Computed values

crystal & symmetry & case & theory & remark & result \\
\hline
β-silicon nitride & P6$_3$/m, no. 176 & Ge$_{\mathrm{Si}}$ defect, total spin moment of 1 μB in the -1 charge state and 0 μB in the -2 charge state & DD-r2SCAN & one charge is never the lowest (negative U); it has rearranged away from the named sites; one vibration describes it poorly; such values missed their lab check & Huang Rhys factor (charge -1, from the geometry of charge -2) 44; effective phonon energy (charge -1, along the -1/-2 configuration coordinate) 37 meV; Huang Rhys factor (charge -2, from the geometry of charge -1) 100; effective phonon energy (charge -2, along the -1/-2 configuration coordinate) 27 meV; emission width at 0 K (hole capture at charge -2) 0.49 eV \\
α-quartz SiO2 & P3221 & Ga on Si's site next to interstitial H, net spin 1 μB at charge -1 and 0 μB at charge -2, in a metastable form at charge -1 & r²SCAN & one charge is never the lowest (negative U); the pair isn't bound at some charges; one vibration describes it poorly; such values missed their lab check & Huang Rhys factor (charge -1, from the geometry of charge -2) 61; effective phonon energy (charge -1, along the -1/-2 configuration coordinate) 33 meV; Huang Rhys factor (charge -2, from the geometry of charge -1) 39; effective phonon energy (charge -2, along the -1/-2 configuration coordinate) 59 meV; emission width at 0 K (hole capture at charge -2) 0.67 eV \\
monoclinic hafnia & P2$_1$/c, no. 14 & Ni$_{\mathrm{Hf}}$ defect, total spin moment of 2 μB in the -2 charge state and 1 μB in the -3 charge state & r²SCAN & one vibration describes it poorly; from an extrapolated curve; such values missed their lab check & Huang Rhys factor (charge -3, from the geometry of charge -2) 71 \\
diamond cubic Si & Fd-3m & Zn on Si's site next to a vacancy of Si, net spin 0 μB at charge 0 and 1 μB at charge -1 & HISS & it has rearranged away from the named sites; one vibration describes it poorly; such values missed their lab check & Huang Rhys factor (charge 0, from the geometry of charge -1) 11; effective phonon energy (charge 0, along the 0/-1 configuration coordinate) 9 meV; Huang Rhys factor (charge -1, from the geometry of charge 0) 34; effective phonon energy (charge -1, along the 0/-1 configuration coordinate) 9 meV; emission width at 0 K (hole capture at charge -1) 0.02 eV \\
InGaZnO4 & P2/m & interstitial H next to interstitial O, with its cations ordered, net spin 0 μB at charge +1 and 1 μB at charge 0, in a metastable form at charge +1 & r²SCAN & one charge is never the lowest (negative U); one vibration describes it poorly; from an extrapolated curve; such values missed their lab check & Huang Rhys factor (charge +1, from the geometry of charge 0) 47; Huang Rhys factor (charge 0, from the geometry of charge +1) 92 \\
alpha-aluminum oxide & - & Co$_{\mathrm{i}}$ defect, total spin moment of 1 μB in the 0 charge state and 0 μB in the -1 charge state & HISS & one charge is never the lowest (negative U); a lower electronic state was found; one vibration describes it poorly; such values missed their lab check & Huang Rhys factor (charge 0, from the geometry of charge -1) 53; effective phonon energy (charge 0, along the 0/-1 configuration coordinate) 33 meV; Huang Rhys factor (charge -1, from the geometry of charge 0) 57; effective phonon energy (charge -1, along the 0/-1 configuration coordinate) 35 meV; emission width at 0 K (hole capture at charge -1) 0.55 eV \\
wurtzite gallium nitride & P6$_3$mc, no. 186 & Ge$_{\mathrm{N}}$ defect, total spin moment of 2 μB in the +3 charge state and 3 μB in the +2 charge state & r²SCAN & one charge is never the lowest (negative U); the same atoms are lower as another defect; the spin is unsure; a lower electronic state was found; one vibration describes it poorly; one charge would lose its carrier to a band; from an extrapolated curve; such values missed their lab check & Huang Rhys factor (charge +3, from the geometry of charge +2) 17 \\
4H-silicon carbide & - & H$_{\mathrm{i}}$–N$_{\mathrm{C}}$ center, quasi-cubic C site, spin moment 0 μB in charge state +2 and 1 μB in charge state +1 & r²SCAN & a lower electronic state was found; it has rearranged away from the named sites; one charge is never the lowest (negative U); the pair isn't bound at some charges; one vibration describes it poorly; such values missed their lab check & Huang Rhys factor (charge +2, from the geometry of charge +1) 16; effective phonon energy (charge +2, along the +2/+1 configuration coordinate) 146 meV; effective phonon energy (charge +1, along the +2/+1 configuration coordinate) 82 meV \\
rock salt magnesium oxide & - & S$_{\mathrm{O}}$ defect, total spin moment of 0 μB in the +2 charge state and 1 μB in the +1 charge state & DD-r2SCAN & a lower electronic state was found; one vibration describes it poorly; such values missed their lab check & Huang Rhys factor (charge +2, from the geometry of charge +1) 27; effective phonon energy (charge +2, along the +2/+1 configuration coordinate) 76 meV; Huang Rhys factor (charge +1, from the geometry of charge +2) 98; effective phonon energy (charge +1, along the +2/+1 configuration coordinate) 35 meV; emission width at 0 K (electron capture at charge +2) 0.90 eV \\
hexagonal lanthana & P$\bar{3}$m1, no. 164 & Mn$_{\mathrm{La}}$ defect, total spin moment of 4 μB in the 0 charge state and 5 μB in the -1 charge state & HISS & a lower electronic state was found; one vibration describes it poorly; such values missed their lab check & Huang Rhys factor (charge 0, from the geometry of charge -1) 51; effective phonon energy (charge 0, along the 0/-1 configuration coordinate) 37 meV; Huang Rhys factor (charge -1, from the geometry of charge 0) 99; effective phonon energy (charge -1, along the 0/-1 configuration coordinate) 26 meV \\
beta-gallium(III) oxide & C2/m, no. 12 & C$_{\mathrm{O}}$ defect, O sublattice position coordinated by 3 Ga atoms, mean separation 1.87 Å, total spin magnetization 0 μB (charge state 0), 1 μB (charge state -1) & HISS & one vibration describes it poorly; from an extrapolated curve; such values missed their lab check & Huang Rhys factor (charge -1, from the geometry of charge 0) 91 \\
sinoite (disilicon dinitride oxide) & - & H$_{\mathrm{i}}$ defect, total spin moment of 0 μB in the +1 charge state and 1 μB in the 0 charge state & DD-r2SCAN & a lower electronic state was found; one charge is never the lowest (negative U); one vibration describes it poorly; from an extrapolated curve; such values missed their lab check & Huang Rhys factor (charge 0, from the geometry of charge +1) 53 \\